Calculated properties

crystal; symmetry; system; theory; V/N [Å³ per atom]
HfBaSiCl; R3m, #160; -; PBEsol; 25.2
VNb3TaN5; R3m, #160; under an applied pressure of 2 GPa; PBEsol; 10.0